First-principles data

hydroxylated monoclinic HfO2(001), with 7.6 bridging OH per nm², Hf atom (in C3H8HfN; bonded to N, and to 4 O of the surface) of the adsorbed product of the step O-H* + (O)2Hf(NEtMe)2* → (O)3Hf(NEtMe)* + HNEtMe (earlier: Hf(NEtMe)4 binds at O-H and loses NEtMe as HNEtMe, then the grafted group loses NEtMe as HNEtMe to another O-H), coverage 0.95 per nm²
functional: PBEsol ΔSCF on r2SCAN+rVV10 geometries
remark: its lab check passed, but had no case like this; the product may have lower forms; less sure for a transition metal in a compound
EB(Hf 4f7/2) − EB(substrate Hf 4f7/2): -0.37 eV